Compound & System & Method & Remark & Result \\
\hline
V_O + NH complex near the a-HfO$_2$/a-InGa$_3$Zn$_2$O$_8$ interface & 0.7 Å from interface 1 on the amorphous InGa$_3$Zn$_2$O$_8$ side & HSE & one site in one model; the glass itself may hold the carrier; the passivant doesn't stay bonded at the defect; includes a wider rearrangement of the stack; this method missed its lab check & transition level above valence band of amorphous InGa3Zn2O8 (+4/0) 2.11 eV \\
missing O atom with S added, near the boundary of amorphous Al$_2$O$_3$ on amorphous InGa$_3$Zn$_2$O$_8$ & 0.3 Å from interface 1 on the amorphous InGa$_3$Zn$_2$O$_8$ side & HSE & one site in one model; a metastable level; includes a wider rearrangement of the stack; this method missed its lab check & transition level above valence band of amorphous InGa3Zn2O8 (+1/0) 1.01 eV \\